Simulation summary

Calculations on P3221 SiO2(10-10) on P-3m1 Pr2O3(01-11) with r2SCAN+rVV10 yield an ideal work of separation of 2.86 J/m2, a d_min (film–substrate) of 1.58 Å and an interface dipole potential of 2.30 eV.